First-principles data

Hf3S5Se [No. 8] was studied in optB88-vdW, where its hole mass (harmonic mean over directions) equals 0.431 m_e.
ordered AlP0.6As0.4 (11-20) [No. 160] (slab thickness = 7.9 Å) was studied in PET-OMat-S+D3(BJ) (machine-learned potential), where its surface energy equals 1.0 J/m².
intermetallic RhCoPtAl3 [No. 71] was studied in PBEsol, where its density of states within about 0.4 eV of the Fermi level equals 0.371 states/eV per atom.
Within PBE, the neutral oxygen self-interstitial (O_i) in InSi2TaO8 [No. 119] (36-atom cell, μi = μi(pure element)) is found to have a formation energy of 2.5 eV.
A nitrogen atom occupying a carbon lattice site (N_C) (site 1 of 2) in ordered Si1.5Ge0.5C [No. 4] (sublattice concentration 1/8) was studied in PET-OMat-S (machine-learned potential), where its substitution energy equals 0.1 eV.
Within PBEsol, a neutral zirconium-site vacancy (V_Zr) in MgZrInC (magnesium zirconium indium carbide) [No. 187] (32-atom cell, μi = μi(pure element)) is found to have a formation energy of 5.7 eV.
delta-Ni2Al3 (10-10) [No. 164] (slab thickness = 7.0 Å) was studied in PBE, where its mean distance to the nearest neighbour equals 2.381 Å, its distance between the film's outermost nuclei equals 5.602 Å and its shortest distance between two atoms equals 2.326 Å.
Within PBE, the (0001) face of InCu3O2 (indium copper oxide) [No. 166] (slab thickness = 9.8 Å) is found to have a surface energy of 0.1 J/m².
A vanadium atom occupying a tungsten lattice site (site 2 of 2) in MgZnW2O8 (magnesium zinc tungsten oxide) [No. 3] (sublattice concentration 1/4) was studied in PBEsol, where its lattice constant a equals 4.644 Å, its lattice constant b equals 5.678 Å, its lattice constant c equals 4.908 Å, its mean distance from the doped site to its 6 nearest neighbours equals 1.915 Å and its change in volume per atom equals -1.637 %.
ScGaO3 (scandium gallium oxide) [No. 194] was studied in PBE, where its calculated band gap equals 2.9 eV.
Within PBEsol, intermetallic Co2PtAl (100) [No. 139] (slab thickness = 9.1 Å) is found to have a mean distance to the nearest neighbour of 2.502 Å, a distance between the film's outermost nuclei of 7.303 Å and a shortest distance between two atoms of 2.439 Å.
Within r2SCAN, cubic double perovskite NbYBa2O6 (110) (slab thickness = 9.0 Å) is found to have an ionization energy of 5.5 eV.